{"formula": "ScMnPt2", "sg": "I4/mmm", "xc": "r²SCAN+rVV10", "remark": "doubtful: it includes the strain energy of another functional's geometry", "formation energy from the elements [eV/atom]": -1.0}
{"formula": "Au4Si", "case": "(110) surface slab, thickness ~8 Å, Cd replacing the outermost Au atoms", "xc": "DFT-HSE06", "remark": "doubtful: this k-mesh is coarse for a metal", "workfunction [eV]": 3.6}
{"formula": "GaAl5N3As3", "sg": "P1, #1", "case": "neutral aluminum vacancy defect (next to 5 As), 24-atom supercell, referenced to the pure elements", "xc": "PET-OMat-S (machine-learned potential)", "defect formation enthalpy ΔH_f [eV]": -0.1}
{"formula": "Rb2Cd2SSe2", "sg": "C2/m, #12", "case": "neutral sulfur on the selenium site, 28-atom supercell", "xc": "DFT (LDA)", "computed largest energy gap near the Fermi level [eV]": 0.980, "computed E_gap (HOMO-LUMO) [eV]": 0.980}
{"formula": "SiS2", "sg": "Pna21, #33", "xc": "DFT-PBEsol", "computed band gap [eV]": 3.0}
{"formula": "CdZnSSe(100) surface", "sg": "Pmn21, #31", "case": "6.1 Å slab", "xc": "DFT-r2SCAN", "ionisation energy [eV]": 6.2}
{"formula": "ordered RbCl0.8I0.2", "sg": "I4/mmm, #139", "xc": "SG4", "remark": "doubtful: it includes the strain energy of another functional's geometry", "formation energy from the elements [eV/atom]": -1.8}
{"formula": "zinc-blende BeO(110) surface", "case": "10.8 Å slab", "measured": "BeO (P63mc): electron affinity 1.5 eV", "xc": "HISS", "electron affinity χ [eV]": 0.9}